Computed values

formula	system	theory	result
intermediate of the gas-phase ligand exchange Cu(hfac)(vtms) + AlH3 → CuH(vtms) + AlH2(hfac)	singlet, with both the old and the new bonds; hfac: hexafluoroacetylacetonate, vtms: vinyltrimethylsilane, SiC5H12	ωB97X-D3(BJ)	ΔS with respect to the free reactants at 298 K and 1 bar -156.0 J/(mol K); length of the additional Cu-Al bond between the two reactants 2.35 Å; MBO of the extra Cu–Al bond between the two reactants 0.47; length of the additional Cu-H bond between the two reactants 1.73 Å; MBO of the extra Cu–H bond between the two reactants 0.37; overall charge on the first reactant's atoms by Hirshfeld (stockholder) partitioning 0.12 e
post-reaction complex for the gas-phase ligand metathesis BBr3 + Al(CH3)3 → BBr2CH3 + Al(CH3)2Br	singlet spin state	ωB97X-D3(BJ)	ΔS with respect to the free reactants at 298 K and 1 bar -176.0 J/(mol K); length of the additional B-H bond between the two reactants 2.24 Å; MBO of the extra B–H bond between the two reactants 0.12; length of the additional Br-Al bond between the two reactants 2.46 Å; MBO of the extra Br–Al bond between the two reactants 0.62; overall charge on the first reactant's atoms by Hirshfeld (stockholder) partitioning -0.01 e
reactant complex of the gas-phase oxidative addition Ru(tmm)(CO)2 + CH4 → RuH(CH3)(tmm)(CO)2	singlet; tmm: trimethylenemethane	ωB97X-D3(BJ)	ΔS with respect to the free reactants at 298 K and 1 bar -118.3 J/(mol K); overall charge on the first reactant's atoms by Hirshfeld (stockholder) partitioning -0.05 e
an intermediate of the gas-phase ligand exchange ZrF4 + AlH3 → ZrHF3 + AlH2F	singlet, with both the old and the new bonds	ωB97X-D3(BJ)	ΔS with respect to the free reactants at 298 K and 1 bar -130.8 J/(mol K); length of the additional Zr-Al bond between the two reactants 3.02 Å; MBO of the extra Zr–Al bond between the two reactants 0.21; overall charge on the first reactant's atoms by Hirshfeld (stockholder) partitioning -0.01 e
the reactant complex of the gas-phase abstraction WH2Cp2 + OH → WHCp2 + H2O	doublet	ωB97X-D3(BJ)	ΔS with respect to the free reactants at 298 K and 1 bar -120.3 J/(mol K); length of the additional W-O bond between the two reactants 1.95 Å; MBO of the extra W–O bond between the two reactants 1.11; overall charge on the first reactant's atoms by Hirshfeld (stockholder) partitioning 0.23 e; Nα − Nβ on the first reactant fragment 0.91
initial adduct of Al(CH3)3 with Si(NH2)(OSiH3)3 in their gas-phase reaction to form Al(NHSi(OSiH3)3)(CH3)2 and CH4	singlet; second reactant: a molecular model of an amino group on oxide; surface modeled: silicon oxynitride	ωB97X-D3(BJ)	ΔS with respect to the free reactants at 298 K and 1 bar -193.6 J/(mol K); overall charge on the first reactant's atoms by Hirshfeld (stockholder) partitioning -0.27 e
post-reaction complex for the gas-phase ligand metathesis VCl4 + Al(CH3)3 → V(CH3)Cl3 + Al(CH3)2Cl	2S+1 = 2	ωB97X-D3(BJ)	ΔS with respect to the free reactants at 298 K and 1 bar -165.9 J/(mol K); length of the additional Cl-Al bond between the two reactants 2.30 Å; MBO of the extra Cl–Al bond between the two reactants 0.57; overall charge on the first reactant's atoms by Hirshfeld (stockholder) partitioning -0.08 e; Nα − Nβ on the first reactant fragment 1.08
the product complex of the gas-phase protolysis Co(acac)2 + HCl → Co(acac)Cl + Hacac	quartet; Hacac: acetylacetone (enol), acac: acetylacetonate	ωB97X-D3(BJ)	ΔS with respect to the free reactants at 298 K and 1 bar -122.1 J/(mol K); overall charge on the first reactant's atoms by Hirshfeld (stockholder) partitioning 0.22 e; Nα − Nβ on the first reactant fragment 2.90
encounter complex for gas-phase formation of Ti(N(CH3)2)Br3 and SiH3Br from TiBr4 and SiH3N(CH3)2 by ligand exchange	singlet spin state	ωB97X-D3(BJ)	ΔS with respect to the free reactants at 298 K and 1 bar -183.3 J/(mol K); overall charge on the first reactant's atoms by Hirshfeld (stockholder) partitioning -0.13 e
post-reaction complex for the gas-phase ligand metathesis WCl5 + Si2H6 → WHCl4 + SiH3SiH2Cl	2S+1 = 2	ωB97X-D3(BJ)	ΔS with respect to the free reactants at 298 K and 1 bar -147.0 J/(mol K); overall charge on the first reactant's atoms by Hirshfeld (stockholder) partitioning -0.11 e; Nα − Nβ on the first reactant fragment 1.01
product complex for MoOF4 + Si(NH2)3 → MoOF3 + SiF(NH2)3 in the gas phase	doublet; second reactant: a molecular model of a K centre, which is a threefold Si with an unpaired electron; surface modeled: silicon nitride	ωB97X-D3(BJ)	ΔS with respect to the free reactants at 298 K and 1 bar -183.7 J/(mol K); Mo–N bond length for the shorter additional bond between the two reactants 2.23 Å; Mo-N Mayer bond index for the shorter of the additional bonds between the reactant fragments 0.46; r(Mo-N) for the longer additional inter-reactant bond 2.54 Å; Mo-N Mayer bond index for the longer of the additional bonds between the reactant fragments 0.26; overall charge on the first reactant's atoms by Hirshfeld (stockholder) partitioning -0.56 e
reactant complex of the gas-phase reaction Si(CH3)3(NHSi(CH3)3) + Si(OH)(OSiH3)3 → Si(CH3)3(OSi(OSiH3)3) + Si(CH3)3(NH2)	singlet; second reactant: a molecular model of a lone silanol; surface modeled: silica	ωB97X-D3(BJ)	ΔS with respect to the free reactants at 298 K and 1 bar -222.0 J/(mol K); overall charge on the first reactant's atoms by Hirshfeld (stockholder) partitioning 0.13 e
reactant complex of the gas-phase abstraction Mo(PhEt)2 + H → Mo(cyclo[C(CH2CH2)CHCHCHCHCH])(PhEt) + H2	doublet; PhEt: ethylbenzene	ωB97X-D3(BJ)	ΔS with respect to the free reactants at 298 K and 1 bar -55.4 J/(mol K); overall charge on the first reactant's atoms by Hirshfeld (stockholder) partitioning -0.02 e; Nα − Nβ on the first reactant fragment 0.04
the product complex of the gas-phase protolysis Cu(Me-amd) + CH3OH → Cu(CH3O) + HMe-amd	singlet; HMe-amd: N,N'-dimethylacetamidine, Me-amd: N,N'-dimethylacetamidinate	ωB97X-D3(BJ)	ΔS with respect to the free reactants at 298 K and 1 bar -162.4 J/(mol K); overall charge on the first reactant's atoms by Hirshfeld (stockholder) partitioning 0.37 e
product complex of the gas-phase ligand exchange Ir(EtCp)(chd) + Al(CH3)3 → Ir(CH3)(chd) + Al(EtCp)(CH3)2	singlet; chd: 1,3-cyclohexadiene	ωB97X-D3(BJ)	ΔS with respect to the free reactants at 298 K and 1 bar -194.5 J/(mol K); length of the additional Ir-Al bond between the two reactants 2.47 Å; MBO of the extra Ir–Al bond between the two reactants 0.51; overall charge on the first reactant's atoms by Hirshfeld (stockholder) partitioning 0.19 e
the product complex of the gas-phase abstraction MoO2Br2 + H → MoO2Br + HBr	doublet	ωB97X-D3(BJ)	ΔS with respect to the free reactants at 298 K and 1 bar -78.1 J/(mol K); overall charge on the first reactant's atoms by Hirshfeld (stockholder) partitioning -0.13 e; Nα − Nβ on the first reactant fragment 0.98
product complex for H2O + SiF(OSiH3)3 → HF + Si(OH)(OSiH3)3 in the gas phase	singlet; second reactant: a molecular model of a fluoride; surface modeled: silica	ωB97X-D3(BJ)	ΔS with respect to the free reactants at 298 K and 1 bar -132.3 J/(mol K); overall charge on the first reactant's atoms by Hirshfeld (stockholder) partitioning 0.09 e
product complex of the gas-phase ligand exchange Pt(CH3)3Cp + AlH3 → PtH(CH3)3 + AlH2Cp	singlet spin state	ωB97X-D3(BJ)	ΔS with respect to the free reactants at 298 K and 1 bar -167.4 J/(mol K); length of the additional Pt-Al bond between the two reactants 2.46 Å; MBO of the extra Pt–Al bond between the two reactants 0.40; length of the additional Pt-H bond between the two reactants 1.74 Å; MBO of the extra Pt–H bond between the two reactants 0.43; length of the additional C-Al bond between the two reactants 2.06 Å
reactant complex of the gas-phase abstraction Si(CH3)3(N(CH3)2) + OH → Si(CH3)3(N(CH2)(CH3)) + H2O	2S+1 = 2	ωB97X-D3(BJ)	ΔS with respect to the free reactants at 298 K and 1 bar -127.9 J/(mol K); length of the additional N-O bond between the two reactants 2.21 Å; MBO of the extra N–O bond between the two reactants 0.33; overall charge on the first reactant's atoms by Hirshfeld (stockholder) partitioning 0.16 e; Nα − Nβ on the first reactant fragment 0.31
complex of Al(SiH3)(CH3)2 with SiH3Cl resulting from gas-phase silyl group transfer between Al(CH3)2Cl and Si2H6	singlet spin state	ωB97X-D3(BJ)	ΔS with respect to the free reactants at 298 K and 1 bar -143.6 J/(mol K); overall charge on the first reactant's atoms by Hirshfeld (stockholder) partitioning -0.03 e
intermediate of the gas-phase ligand exchange Rh(Me-amd)(CO)2 + AlH3 → RhH(CO)2 + AlH2(Me-amd)	singlet, with both the old and the new bonds; Me-amd: N,N'-dimethylacetamidinate	ωB97X-D3(BJ)	ΔS with respect to the free reactants at 298 K and 1 bar -166.6 J/(mol K); length of the additional Rh-Al bond between the two reactants 2.57 Å; MBO of the extra Rh–Al bond between the two reactants 0.43; overall charge on the first reactant's atoms by Hirshfeld (stockholder) partitioning 0.17 e
product adduct of the vapor-phase abstraction step WF6 + H → WF5 + HF	2S+1 = 2	ωB97X-D3(BJ)	ΔS with respect to the free reactants at 298 K and 1 bar -52.8 J/(mol K); overall charge on the first reactant's atoms by Hirshfeld (stockholder) partitioning -0.26 e; Nα − Nβ on the first reactant fragment 1.00
reactant-side complex (gas-phase oxidative addition, CoCl2 + NH3 → CoH(NH2)Cl2)	spin-3/2 state	ωB97X-D3(BJ)	ΔS with respect to the free reactants at 298 K and 1 bar -108.9 J/(mol K); overall charge on the first reactant's atoms by Hirshfeld (stockholder) partitioning -0.30 e; Nα − Nβ on the first reactant fragment 2.93
product complex of the gas-phase reaction CoCp(CO)2 + Si(CH3)(OSiH3)3 → Co(CH3)(CO)2 + Si(OSiH3)3(cyclo[CHCHCHCHCH])	singlet; second reactant: a molecular model of a methyl; surface modeled: a low-k organosilicate	ωB97X-D3(BJ)	ΔS with respect to the free reactants at 298 K and 1 bar -200.2 J/(mol K); overall charge on the first reactant's atoms by Hirshfeld (stockholder) partitioning 0.10 e
reactant complex of the gas-phase abstraction WH2Cp2 + NH2 → WHCp2 + NH3	2S+1 = 2	ωB97X-D3(BJ)	ΔS with respect to the free reactants at 298 K and 1 bar -108.7 J/(mol K); overall charge on the first reactant's atoms by Hirshfeld (stockholder) partitioning 0.03 e; Nα − Nβ on the first reactant fragment 0.01
reactant complex of the gas-phase reaction HfCpCl3 + Si(NH2)4 → Hf(NH2)Cl3 + Si(NH2)3(cyclo[CHCHCHCHCH])	singlet; second reactant: a molecular model of an amino group; surface modeled: silicon nitride	ωB97X-D3(BJ)	ΔS with respect to the free reactants at 298 K and 1 bar -209.0 J/(mol K); length of the additional Hf-N bond between the two reactants 2.40 Å; MBO of the extra Hf–N bond between the two reactants 0.48; length of the additional Cl-Si bond between the two reactants 2.92 Å; MBO of the extra Cl–Si bond between the two reactants 0.18; overall charge on the first reactant's atoms by Hirshfeld (stockholder) partitioning -0.34 e
product complex of the gas-phase protolysis Ru(EtCp)(dmpd) + N2H4 → Ru(NH2NH)(dmpd) + EtCpH	singlet; EtCpH: 1-ethylcyclopentadiene, dmpd: 2,4-dimethylpentadienyl	ωB97X-D3(BJ)	ΔS with respect to the free reactants at 298 K and 1 bar -187.5 J/(mol K); overall charge on the first reactant's atoms by Hirshfeld (stockholder) partitioning -0.01 e
reactant complex of the gas-phase abstraction Ru(C2H5)Cp(CO)2 + CH3 → Ru(C2H4)Cp(CO)2 + CH4	2S+1 = 2	ωB97X-D3(BJ)	ΔS with respect to the free reactants at 298 K and 1 bar -97.5 J/(mol K); overall charge on the first reactant's atoms by Hirshfeld (stockholder) partitioning -0.01 e; Nα − Nβ on the first reactant fragment 0.04
reactant complex of the gas-phase reaction Si(CH3)2(N(CH3)2)2 + Si(NH2)(OSiH3)3 → Si(CH3)2(N(CH3)2)(NHSi(OSiH3)3) + HN(CH3)2	singlet; second reactant: a molecular model of an amino group on oxide; surface modeled: silicon oxynitride	ωB97X-D3(BJ)	ΔS with respect to the free reactants at 298 K and 1 bar -203.4 J/(mol K); overall charge on the first reactant's atoms by Hirshfeld (stockholder) partitioning 0.08 e
product adduct of the vapor-phase abstraction step NbF5 + H → NbF4 + HF	2S+1 = 2	ωB97X-D3(BJ)	ΔS with respect to the free reactants at 298 K and 1 bar -66.3 J/(mol K); overall charge on the first reactant's atoms by Hirshfeld (stockholder) partitioning -0.24 e; Nα − Nβ on the first reactant fragment 1.00
reactant complex of the gas-phase reaction HF + Si(OH)3(Si(OH)3) → SiH(OH)3 + SiF(OH)3	singlet; second reactant: a molecular model of an oxygen vacancy, which is an Si-Si bond; surface modeled: silica	ωB97X-D3(BJ)	ΔS with respect to the free reactants at 298 K and 1 bar -132.0 J/(mol K); length of the additional H-O bond between the two reactants 1.58 Å; MBO of the extra H–O bond between the two reactants 0.12; overall charge on the first reactant's atoms by Hirshfeld (stockholder) partitioning -0.07 e
pre-reaction complex for the gas-phase abstraction reaction MoO2Br2 + H → MoO2Br + HBr	2S+1 = 2	ωB97X-D3(BJ)	ΔS with respect to the free reactants at 298 K and 1 bar -91.0 J/(mol K); length of the additional Mo-H bond between the two reactants 1.85 Å; MBO of the extra Mo–H bond between the two reactants 0.51; overall charge on the first reactant's atoms by Hirshfeld (stockholder) partitioning -0.03 e; Nα − Nβ on the first reactant fragment 0.81